Calculated properties

Formula, Case, Method, Remark, Result
amorphous In-Ga-Zn-O (In:Ga:Zn = 3:1:2), "O atom (neighbours In at 2.08 Å (which has 5 O), In at 2.10 Å (5 O), In at 2.16 Å (5 O)), melt-quench model no. 1, without defects, 1 eV smearing, energy calibration from the experimental ZnO peak position", LAK with a full core hole on r2SCAN geometries, not checked against measurements; a learned potential made the glass, O K-edge absorption intensity at the top of peak 1 of 3 (as a cross section) 1.04 Mb; cross section at the 2nd of 3 maxima in the O K-edge NEXAFS 0.39 Mb; O K-edge XANES peak cross-section (peak 3 of 3) 0.70 Mb
amorphous indium gallium oxide with an atomic In:Ga ratio of 1:1, "O atom (neighbours Ga at 1.82 Å (which has 4 O), Ga at 1.93 Å (5 O), In at 2.20 Å (5 O)), melt-quench model no. 2, without defects, 1 eV smearing, energy calibration from the experimental ZnO peak position", r2SCAN with half a core hole, not checked against measurements; a learned potential made the glass, O K-edge absorption intensity at the top of peak 1 of 4 (as a cross section) 1.19 Mb; cross section at the 2nd of 4 maxima in the O K-edge NEXAFS 0.81 Mb; O K-edge XANES peak cross-section (peak 3 of 4) 0.85 Mb; maximum cross-section of the 4th of 4 peaks in the O K-edge absorption spectrum 0.47 Mb
amorphous indium zinc oxide with an atomic In:Zn ratio of 1:1, "O atom (neighbours Zn at 1.93 Å (which has 5 O), In at 2.12 Å (6 O), In at 2.15 Å (6 O), In at 2.27 Å (6 O)), melt-quench model no. 3, without defects, 1 eV smearing, energy calibration from the experimental ZnO peak position", r2SCAN with a full core hole, not checked against measurements; a learned potential made the glass, O K-edge absorption intensity at the top of peak 1 of 3 (as a cross section) 0.97 Mb; cross section at the 2nd of 3 maxima in the O K-edge NEXAFS 0.89 Mb; O K-edge XANES peak cross-section (peak 3 of 3) 0.67 Mb
amorphous In-Ga-Zn oxide (In:Ga:Zn = 5:1:3), "O atom (neighbours Zn at 1.91 Å (which has 4 O), Zn at 1.99 Å (5 O), In at 2.13 Å (5 O), Zn at 2.35 Å (5 O)), defect-free, quenched sample 2, 1 eV broadening, energy scale calibrated to ZnO's measured peak", r2SCAN with half a core hole, not checked against measurements; a learned potential made the glass, cross-section at the top of the only O K-edge NEXAFS peak 1.09 Mb
low-density non-crystalline InGaZnO4 (mass density 4.75 g/cm³), "O atom (neighbours In at 2.14 Å (which has 5 O), In at 2.16 Å (5 O), In at 2.18 Å (5 O), Zn at 2.29 Å (4 O)), defect-free, quenched sample 3, rearranged to a lower-energy structure, broadened by 1 eV, energy axis aligned to the experimental ZnO peak", LAK with a full core hole on r2SCAN geometries, not checked against measurements; a learned potential made the glass, O K-edge absorption intensity at the top of peak 1 of 3 (as a cross section) 1.05 Mb; cross section at the 2nd of 3 maxima in the O K-edge NEXAFS 0.69 Mb; O K-edge XANES peak cross-section (peak 3 of 3) 0.39 Mb
amorphous In-Ga-Zn-O (In:Ga:Zn = 4:2:3), "O atom (neighbours Ga at 1.90 Å (which has 5 O), Ga at 1.93 Å (5 O), Zn at 1.95 Å (4 O), In at 2.28 Å (6 O)), melt-quench model no. 1, without defects, 1 eV smearing, energy calibration from the experimental ZnO peak position", r2SCAN with a full core hole, not checked against measurements; a learned potential made the glass, O K-edge absorption intensity at the top of peak 1 of 2 (as a cross section) 1.18 Mb; cross section at the 2nd of 2 maxima in the O K-edge NEXAFS 0.98 Mb
amorphous In-Ga-Zn oxide (In:Ga:Zn = 1:3:6), "O atom (neighbours Ga at 1.89 Å (which has 5 O), Zn at 1.98 Å (4 O), In at 2.11 Å (6 O), Zn at 2.48 Å (6 O)), defect-free, quenched sample 4, 1 eV broadening, energy scale calibrated to ZnO's measured peak", r2SCAN with half a core hole, not checked against measurements; a learned potential made the glass, O K-edge absorption intensity at the top of peak 1 of 3 (as a cross section) 1.10 Mb; cross section at the 2nd of 3 maxima in the O K-edge NEXAFS 1.16 Mb; O K-edge XANES peak cross-section (peak 3 of 3) 0.74 Mb
amorphous In-Ga-Zn-O (In:Ga:Zn = 1:1:4), "O atom (of a hydroxyl; neighbours Zn at 2.07 Å (which has 4 O), In at 2.22 Å (5 O); H at 0.998 Å; 1.0 Å from the defect) at interstitial H (charge +1; as a hydroxyl; nearest metals Zn at 2.5 Å, In at 2.6 Å, Ga at 2.7 Å, In at 2.8 Å and Zn at 2.9 Å), broadening of 1 eV, energy axis shifted so the ZnO peak matches experiment", r2SCAN with half a core hole, not checked against measurements; a learned potential made the glass, O K-edge absorption intensity at the top of peak 1 of 2 (as a cross section) 0.77 Mb; cross section at the 2nd of 2 maxima in the O K-edge NEXAFS 1.55 Mb
amorphous In-Ga-Zn-O (In:Ga:Zn = 2:1:2), "O atom (neighbours Ga at 1.82 Å (which has 4 O), Zn at 1.99 Å (4 O), In at 2.06 Å (5 O)), melt-quench model no. 1, without defects, 1 eV smearing, energy calibration from the experimental ZnO peak position", r2SCAN with a full core hole, not checked against measurements; a learned potential made the glass, O K-edge absorption intensity at the top of peak 1 of 2 (as a cross section) 1.07 Mb; cross section at the 2nd of 2 maxima in the O K-edge NEXAFS 0.99 Mb
amorphous In-Ga-Zn-O (In:Ga:Zn = 3:1:1), "O atom (of a hydroxyl; neighbours In at 2.12 Å (which has 5 O), In at 2.31 Å (6 O); H at 0.979 Å; 0.98 Å from the defect) at interstitial H (charge +1; as a hydroxyl; nearest metals In at 2.5 Å, Ga at 2.6 Å, In at 2.7 Å, In at 2.7 Å and In at 2.8 Å), broadening of 1 eV, energy axis shifted so the ZnO peak matches experiment", r2SCAN with half a core hole, not checked against measurements; a learned potential made the glass, O K-edge absorption intensity at the top of peak 1 of 2 (as a cross section) 0.73 Mb; cross section at the 2nd of 2 maxima in the O K-edge NEXAFS 1.36 Mb
amorphous In-Ga-Zn-O (In:Ga:Zn = 1:3:2), "O atom (neighbours Ga at 1.89 Å (which has 4 O), Ga at 2.08 Å (5 O), Zn at 2.09 Å (4 O), Zn at 2.12 Å (5 O)), melt-quench model no. 3, without defects, 1 eV smearing, energy calibration from the experimental ZnO peak position", r2SCAN with half a core hole, not checked against measurements; a learned potential made the glass, O K-edge absorption intensity at the top of peak 1 of 2 (as a cross section) 1.23 Mb; cross section at the 2nd of 2 maxima in the O K-edge NEXAFS 0.88 Mb
amorphous In-Ga-Zn-O (In:Ga:Zn = 2:1:1), "O atom (neighbours Ga at 1.88 Å (which has 4 O), Zn at 1.94 Å (4 O), Zn at 2.14 Å (4 O), Zn at 2.20 Å (4 O)), melt-quench model no. 4, without defects, 1 eV smearing, energy calibration from the experimental ZnO peak position", r2SCAN with a full core hole, not checked against measurements; a learned potential made the glass, O K-edge absorption intensity at the top of peak 1 of 3 (as a cross section) 1.14 Mb; cross section at the 2nd of 3 maxima in the O K-edge NEXAFS 0.69 Mb; O K-edge XANES peak cross-section (peak 3 of 3) 0.41 Mb